First-principles data

tetragonal Sr2YCu2CrO8 in No. 123
functional: r2SCAN+U
quadrupole coupling size (Cr): 13.6 MHz
highest NQR line (Cr): 6.80 MHz

monoclinic La6BiAs2Se3 in No. 12
functional: r2SCAN+rVV10
quadrupole coupling size (As): 8.72 MHz
highest NQR line (As): 4.38 MHz